First-principles data

In4Si3GeO14 (P1) / MACE-MPA-0+D3(BJ) (machine-learned potential) / θ_D from elastic constants 480.3 K
MoPt2Ni2 (C2/m) / GGA-PBEsol / θ_D from elastic constants 382.2 K
Pd2CuIn (P4/mmm) / GGA-PBEsol / θ_D from elastic constants 329.8 K
Zr3MoCN3 (Amm2) / GGA-PBEsol / θ_D from elastic constants 683.5 K
NbPtCu (P-6m2) / HSE / θ_D from elastic constants 324.8 K
Ca2RhPdGa (Imm2) / HSE / θ_D from elastic constants 278.7 K
Hg2CuTi-type Ti2CoGe / GGA-PBEsol / θ_D from elastic constants 390.5 K
Hf3MoIr2 (Cmmm) / HSE / θ_D from elastic constants 320.5 K
Sr2Zn4InGaGe2 (Amm2) / GGA-PBEsol / θ_D from elastic constants 296.7 K
SrInP (P3m1) / GGA-PBEsol / θ_D from elastic constants 257.1 K
Mg2PbSe4 (I-42m) / HSE / θ_D from elastic constants 172.2 K
Bi2S2Se (Immm) / LDA / θ_D from elastic constants 160.4 K